Simulation summary

compound; space group; system; method; result
Pt3B; Pnma; on the lattice of Ni3B; SCAN; density of states within about 0.4 eV of the Fermi level 0.380 states/eV per atom
ordered SnS1.5Se0.5; P3m1; -; HSE06@PBE; calculated smallest direct gap 1.648 eV